First-principles data

Task: estimate the rev-vdW-DF2 result for atomic H adsorbed on Al/Sc-terminated Al3Sc(111) precovered with 10.3 H per nm² (periodic surface cell of 1.16 square nanometres).
Answer: nearest-neighbour H_ads–Al_surf distance 1.89 Å and nearest-neighbour H_ads–Sc_surf distance 2.06 Å

Q: What does r2SCAN+rVV10 give for adsorption structure of SiH4 on bare, non-hydroxylated α-Al2O3(0001) (molecular adsorption, coverage 0.73 nm⁻²) (remark: at best metastable, as a reacted form is lower in r2SCAN+rVV10)?
A: The shortest interfacial H-Al bond, adsorbate H to substrate Al is 1.88 Å and the maximum adsorption-induced Si–H bond length change is 0.042 Å.

Task: estimate the rev-vdW-DF2 result for atomic H adsorbed on Al-terminated θ-CuAl2(001) precovered with 10.9 N per nm² (1.46 nm² cell) (remark: the surface itself rearranges; may include a further rebuilding of the surface).
Answer: nearest-neighbour H_ads–Al_surf distance 1.78 Å and nearest-neighbour H_ads–Cu_surf distance 1.78 Å